Calculated properties

AgPdTi2F11 (C2/m)
functional: r2SCAN
mean field temperature: 24 K
Curie Weiss temperature: -22 K
magnon bandwidth: 6.2 meV
fastest magnon speed: 6.2 km/s
slowest magnon speed: 0.28 km/s

ZrP2Se (Pm)
functional: r2SCAN+rVV10
field gradient Vzz (Zr): 6.91 ×10²¹ V/m²
field gradient's asymmetry (Zr): 0.10
quadrupole coupling size (Zr): 29.4 MHz
highest NQR line (Zr): 8.80 MHz
field gradient Vzz (Se): 3.20 ×10²¹ V/m²
field gradient's asymmetry (Se): 0.64

LaSc5 (Cm)
functional: r2SCAN
net magnetic moment: 0.00 μB/atom

TlSrTeI (R3m)
functional: r2SCAN shifted to the HSE06 gap + spin-orbit coupling
refractive index at 589 nm (across c): 2.64
refractive index at 589 nm (along c): 2.63